Computed values

- oxygen-deficient ferroelectric o-phase HfO₂ (Pca2_1), uncompensated, O-site vacancy fraction 3.12%, Hf₃₂O₆₂ supercell of a (001) film at +2% biaxial strain, uniform switching path through Pbcm with oxygen crossing the cation planes: DFT (LDA) (remark: the same calculation in r2SCAN+rVV10 missed its lab check; real films switch at far lower fields) intrinsic coercive field for forward switching, from the steepest slope of the energy path 14.1 MV/cm, homogeneous-switching coercive field from the path's steepest slope, backward 14.0 MV/cm
- cation–anion codoped Pca2₁ Hf₀.₅Zr₀.₅O₂ (Al on 3.12% of cation sites, H on 1.56% of anion sites), stress-free, single Zr₁₆Hf₁₅AlO₆₃H special quasirandom structure, collective polarization reversal through the Pbcm intermediate with oxygen crossing the cation planes: DFT (LDA) (remark: the same calculation in r2SCAN+rVV10 missed its lab check; real films switch at far lower fields) intrinsic coercive field for forward switching, from the steepest slope of the energy path 16.4 MV/cm, homogeneous-switching coercive field from the path's steepest slope, backward 13.1 MV/cm